Computed values

## vapor-phase ligand metathesis of Rh(CH2CHCH2)3 with SiH2I2 giving Rh(CH2CHCH2)2I and SiH2ICH2CHCH2
ωB97M-V//ωB97X-D3(BJ) results
κ_Eck at 100 °C for the highest-lying TS: 1
κ_Eck at 200 °C for the highest-lying TS: 1
κ_Eck at 300 °C for the highest-lying TS: 1
κ_Eck at 400 °C for the highest-lying TS: 1

## CH3CHO adsorbed on Al/Co-terminated CoAl(110)
r²SCAN+rVV10//rev-vdW-DF2 results
remark: the same calculation in rev-vdW-DF2 missed its lab check on binding energies; the slab's lower magnetic state isn't used
harmonic-oscillator adsorption free energy at 10 Pa, 200 °C: -0.53 eV
harmonic-oscillator adsorption free energy at 10 Pa, 300 °C: -0.25 eV
harmonic-oscillator adsorption free energy at 10 Pa, 400 °C: 0.03 eV

## the aqueous cleavage of the Si-F bond of Si(SiH3)3-F (a cluster model of silicon after a halogen's etch) by water (helped by F⁻), 3 further explicit waters, etchant at 1 mol/L, associative path
PBE0-D3(BJ)/SMD//B3LYP-D4 results
remark: this method missed its lab check; the change with temperature is unreliable
log10 of the Eyring rate constant per bond (s⁻¹) at 80 °C and 1 M etchant: 3.3

## Al(CH3CH(CH2)CH3)Cl adsorbate on the IrAl(110) slab with a terminating layer of Al and Ir
rev-vdW-DF2 results
q_Bader(ads): 0.52 e
work function shift on adsorption at 1 adsorbate per 1.02 nm²: -0.10 eV
highest harmonic wavenumber of the adsorbate: 2996 cm-1

## MnI(CO)3⁻ + CO⁺ ion-pair channel of gas-phase MnI(CO)4 under electron impact
ωB97M-V//ωB97X-D3(BJ) results
remark: not checked against measurements; the double hybrid and the other functionals disagree
thermochemical threshold E_th(0 K): 13.20 eV

## bare monoclinic HfO2(001), ordered monolayer of the amine C8H19N (R-NH2 → RNH2*, R = octyl), 3.79 molecules per nm², 1 per cell
r²SCAN+rVV10 on rev-vdW-DF2 geometries results
remark: not checked against measurements
SAM formation energy per molecule vs the unfunctionalized surface and gas-phase precursor (negative if exothermic): -2.32 eV

## H-atom loss on electron ionization of gaseous SnH3Br (products: SnH2Br⁺ + H + 2 e⁻)
r²SCAN-D4//ωB97X-D3(BJ) results
remark: not checked against measurements
thermochemical threshold E_th(0 K): 10.82 eV

## Al0.83Sc0.17N (wurtzite), La content 12.5% of cation sites, zero stress, one Al34Sc8La6N48 SQS supercell, best unconstrained minimum-energy path found for switching 48 f.u.
r²SCAN+rVV10 results
transition-state volume per cation: 24.47 Å³
saddle-point c/a ratio: 1.562
computed E_gap (at the transition state): 2.5 eV

## (EtCp)Ir(CHD)/HCOOH thermal ALD process for Ir on Ir(111), doses: 10 Pa for 2 s then 100 Pa for 10 s, with 5 s purges, chd: 1,3-cyclohexadiene
a mean-field microkinetic model on r²SCAN+rVV10//rev-vdW-DF2 (worse than guessing on published processes) results
remark: this model missed its lab check; the model has no sink for the precursor's carbon, so any that stays limits growth; no growth of Ir, with solid C favoured; that may be false, as this functional puts deposition too far uphill
net Ir GPC at 100 °C: 0.00 atoms/nm²
net Ir GPC at 200 °C: 0.00 atoms/nm²
net Ir GPC at 300 °C: 0.00 atoms/nm²
net Ir GPC at 400 °C: 0.00 atoms/nm²

## low-cristobalite SiO2 (101) facet terminated by single silanols at 4.9/nm², Hf atom (in C6H16HfN2; bonded to 2 N, and to 2 O of the surface) of the adsorbed product of the step O-H* + O-Hf(NEtMe)3* → (O)2Hf(NEtMe)2* + HNEtMe (earlier: Hf(NEtMe)4 binds at O-H and loses NEtMe as HNEtMe), adsorbed at a surface density of 0.61 × 10¹⁴ per cm²
HSE06 ΔSCF on r²SCAN+rVV10 geometries results
remark: not checked against measurements; the product may have lower forms; less sure for a transition metal in a compound
Hf 4f7/2 binding energy minus that of Hf coordinated to 4 N in gas-phase TEMAHf: 1.66 eV

## α-Al2O3 (space group R-3c), H–H defect pair (H(i)–H(i)), charge +1, spin 1/2, about C1 symmetry, nucleus: O with 4 Al at 1.86 to 2.00 Å and 2 H at 1.99 to 2.12 Å, 2.12 Å from the atom with the most spin
HSE06 results
remark: this charge is never the stable one
p-orbital spin population in the atom's PAW sphere: 0.042 electrons

## amorphous InGaZnO4, O atom (bonded to 2 In and 1 Zn; 3.38 Å from the defect) at an O vacancy (charge 0; the missing O was bonded to 1 In, 1 Ga and 1 Zn; nearest metals In at 1.8 Å, Zn at 1.9 Å, Ga at 2.3 Å, In at 2.9 Å and In at 3.5 Å)
r2SCAN results
remark: such values missed their lab check; a learned potential made the glass
oxygen-17 quadrupolar coupling C_Q: 5.17 MHz
asymmetry parameter of the nuclear quadrupole interaction: 0.19

## pristine Mo(110), ordered monolayer of the alcohol C18H38O (R-OH → RO* + ½ H2, R = octadecyl)
optB88-vdW on rev-vdW-DF2 geometries results
remark: not checked against measurements; a small difference, which magnifies errors
ΔE per added molecule (3.58 → 4.09 molecules/nm², ΔE < 0 favorable): -3.5 eV
ΔE per added molecule (4.09 → 4.77 molecules/nm², ΔE < 0 favorable): -3.6 eV

## Co (space group Fm-3m), free-standing 0.8 nm thick (111) film, 4 atomic layers
PBEsol results
remark: this method missed its lab check on elements' work functions
Φ: 5.12 eV

## α-AlF3(11-20), reaction Al(acac)2* + F* + Hacac(g) → Al(acac)3* + HF(g) at a top Al atom (originally bonded to 5 F), 1.39 nm² cell
r²SCAN+rVV10 results
remark: not checked against measurements; a state may be metastable
ligand uptake energy (negative = exothermic): 0.33 eV

## aqueous oxidation of the Si-Si bond of Si(SiH3)F2-SiH3 (a cluster model of silicon) by peracetic acid with HF, 3 more explicit waters, c(etchant) = 1 mol/L, etchant preassembled, oxidation in multiple steps
PBE0-D3(BJ)/SMD//B3LYP-D4 results
remark: this method missed its lab check; the change with temperature is unreliable
lg(k/s⁻¹) per bond from Eyring theory at 80 °C and c(preassociated etchant) = 1 mol/L: 4.0